Computed values

Ba₂ZnS₃ (Pnma, No. 62), temperature: 600 K; r2SCAN+rVV10; lattice thermal conductivity within one 100 nm grain (a): 0.76 W/(m K); lattice thermal conductivity within one 100 nm grain (b): 1.2 W/(m K); lattice thermal conductivity within one 100 nm grain (c): 0.75 W/(m K)
Li₄Ba₃As₄ (Immm, No. 71), temperature: 600 K; DFT (r2SCAN); lattice thermal conductivity within one 100 nm grain (a): 0.82 W/(m K); lattice thermal conductivity within one 100 nm grain (b): 0.68 W/(m K); lattice thermal conductivity within one 100 nm grain (c): 0.49 W/(m K)
Cu3MnSe2S2 (C2), at 300 K; DFT (r2SCAN) (remark: metallic, and in good metals electrons carry most of the heat; the lattice part leaves out scattering by electrons, so may be too high); lattice thermal conductivity within one 100 nm grain (a): 2.4 W/(m K); lattice thermal conductivity within one 100 nm grain (b): 2.1 W/(m K); lattice thermal conductivity within one 100 nm grain (c): 2.2 W/(m K)
MgPt(BO₃)₂ (R3̄, No. 148), temperature: 300 K; DFT (r2SCAN); lattice thermal conductivity within one 100 nm grain (a): 16 W/(m K); lattice thermal conductivity within one 100 nm grain (b): 16 W/(m K); lattice thermal conductivity within one 100 nm grain (c): 7.9 W/(m K)
BaNiMo₂O₈ (R3̄, No. 148), temperature: 600 K; r2SCAN+U; lattice thermal conductivity within one 100 nm grain (a): 1.1 W/(m K); lattice thermal conductivity within one 100 nm grain (b): 1.1 W/(m K); lattice thermal conductivity within one 100 nm grain (c): 0.81 W/(m K)
Ca₂MgF₆ (P4₂/mnm, No. 136), temperature: 300 K; DFT (r2SCAN); lattice thermal conductivity within one 100 nm grain (a): 4.3 W/(m K); lattice thermal conductivity within one 100 nm grain (b): 4.3 W/(m K); lattice thermal conductivity within one 100 nm grain (c): 4.5 W/(m K)
BaZnCl4 (Pbcn), at 300 K; r2SCAN+rVV10; lattice thermal conductivity within one 100 nm grain (a): 0.79 W/(m K); lattice thermal conductivity within one 100 nm grain (b): 0.53 W/(m K); lattice thermal conductivity within one 100 nm grain (c): 0.49 W/(m K)
δ′-niobium(III) nitride (P6₃/mmc, No. 194), temperature: 600 K; DFT (r2SCAN) (remark: metallic, and in good metals electrons carry most of the heat; by r2SCAN, their part is 41 W/(m K) at 300 K; the lattice part leaves out scattering by electrons, so may be too high); lattice thermal conductivity within one 100 nm grain (a): 36 W/(m K); lattice thermal conductivity within one 100 nm grain (b): 36 W/(m K); lattice thermal conductivity within one 100 nm grain (c): 24 W/(m K)
ZnSnSbAs (R3m), at 600 K; r2SCAN+rVV10; lattice thermal conductivity within one 100 nm grain (a): 3.5 W/(m K); lattice thermal conductivity within one 100 nm grain (b): 3.5 W/(m K); lattice thermal conductivity within one 100 nm grain (c): 1.7 W/(m K)
Zn3BeO4 (I-42m), at 600 K; DFT (r2SCAN); lattice thermal conductivity within one 100 nm grain (a): 6.3 W/(m K); lattice thermal conductivity within one 100 nm grain (b): 6.3 W/(m K); lattice thermal conductivity within one 100 nm grain (c): 5.4 W/(m K)
SrBi₂Te₄ (R3̄m, No. 166), temperature: 300 K; r2SCAN+rVV10; lattice thermal conductivity within one 100 nm grain (a): 1.7 W/(m K); lattice thermal conductivity within one 100 nm grain (b): 1.7 W/(m K); lattice thermal conductivity within one 100 nm grain (c): 0.52 W/(m K)
lithium niobate-type magnesium titanium trioxide, temperature: 600 K; DFT (r2SCAN); lattice thermal conductivity within one 100 nm grain (a): 5.1 W/(m K); lattice thermal conductivity within one 100 nm grain (b): 5.1 W/(m K); lattice thermal conductivity within one 100 nm grain (c): 4.7 W/(m K)
Fe2O(PO4) (C2/c), at 300 K; r2SCAN+U; lattice thermal conductivity within one 100 nm grain (a): 4.2 W/(m K); lattice thermal conductivity within one 100 nm grain (b): 3.9 W/(m K); lattice thermal conductivity within one 100 nm grain (c): 3.2 W/(m K)
MgBeTe2 (Pmn21), at 300 K; r2SCAN+rVV10; lattice thermal conductivity within one 100 nm grain (a): 8.2 W/(m K); lattice thermal conductivity within one 100 nm grain (b): 5.6 W/(m K); lattice thermal conductivity within one 100 nm grain (c): 5.7 W/(m K)
Ca₂VO₄Cl (Pbcm, No. 57), temperature: 600 K; DFT (r2SCAN); lattice thermal conductivity within one 100 nm grain (a): 1.1 W/(m K); lattice thermal conductivity within one 100 nm grain (b): 1.7 W/(m K); lattice thermal conductivity within one 100 nm grain (c): 1.2 W/(m K)
Na2HPO3 (P21/c), at 300 K; DFT (r2SCAN); lattice thermal conductivity within one 100 nm grain (a): 1.7 W/(m K); lattice thermal conductivity within one 100 nm grain (b): 1.4 W/(m K); lattice thermal conductivity within one 100 nm grain (c): 1.8 W/(m K)